DFT results

orthorhombic W₂C in Pbcn, #60 / r²SCAN / net spin moment 0.00 Bohr magnetons per atom